Simulation summary

| compound | space group | system | method | remark | result | measured |
|---|---|---|---|---|---|---|
| MnBi2Se2Te2 | R-3m | sheet, 1 layer | PBE+D3(BJ) | - | mean nearest-neighbor separation 2.854 Å; out-of-plane distance between the outermost atoms 10.58 Å; unit-cell parameter a 4.159 Å | - |
| InTe | Fm-3m | (001) surface, 15.7 Å film | PW91 | - | electronic DOS in a window of about ±0.2 eV centered on the Fermi energy 0.482 states/eV per atom | - |
| ThB₂C | R-3m | O_B defect, 1 in 12 | r2SCAN meta-GGA | - | substitutional energy -0.15 eV | - |
| PbSi₄CGe₄ | Imm2 | - | r2SCAN meta-GGA | - | unit-cell parameter a 3.778 Å; length of lattice vector b 3.915 Å; cell length c 27.84 Å | - |
| ZnAlGaSe4 | I-4 | - | DFT (PBEsol) | - | heat of formation -0.70 eV/atom | - |
| (100) Nb₂W₃Mo₂ surface | C2/m | 9.9 Å film | DFT (PBEsol) | - | electronic DOS in a window of about ±0.2 eV centered on the Fermi energy 0.753 states/eV per atom | - |
| θ-Al₂Cu | - | Li_Cu defect, 1 in 8 | DFT (PBE) | doubtful: it includes the strain energy of another functional's geometry | substitutional energy 0.56 eV | - |
| phenacite-type Ge₃N₄ | - | Sb_Ge defect, 1 in 12 | DFT (PBEsol) | - | unit-cell parameter a 8.099 Å; cell length c 3.142 Å; mean distance between the dopant and its 4 nearest neighbours 2.036 Å; atomic volume change ΔΩ/Ω_0 2.585 % | - |
| Fe₃PtPd₄Ni₄ | Pm | - | EAM (force field) | - | Hill shear modulus 47.90 GPa; modulus of elasticity (Hill average) 130.5 GPa; Poisson's ratio ν_H in the Hill approximation 0.362 | - |
| (100) B31 NiSi surface | - | 10.4 Å film | DFT (PBE) | - | γ_surf 2.09 J m-2 | - |
| YScInN₃ | - | (110)-cut slab, about 10 Å thick, with La for the outermost Y | DFT (PBE) | - | EA 2.42 eV | - |
| Cd₂SeS | Cm | - | DFT (PBEsol) | - | mean nearest-neighbour (NN) distance of selenium for a coordination number of 4 2.630 Å; mean nearest-neighbour (NN) distance of sulfur for a coordination number of 4 2.527 Å | - |
| (10-10) wurtzite GaAs surface | - | 13.9 Å film | DFT (PBEsol) | - | IP 4.90 eV | GaAs (F-43m): ionisation energy = 5.47 eV (vacuum-cleaved surface) |
| CrTiN2 | P4/mmm | (110) surface, 8.3 Å film | DFT-LDA | - | electron work function 3.60 eV | - |
| CdMnTe₂ | P3m1 | - | DFT (PBE) | not the ground state | hole eff. mass (directional harmonic avg.) 0.253 m₀; maximum spin magnetic moment on a single atom 4.667 μB | - |
| (11-20) PdAuSn₂ surface | P-3m1 | 6.4 Å film | DFT (PBE) | - | electronic DOS in a window of about ±0.2 eV centered on the Fermi energy 0.512 states/eV per atom | - |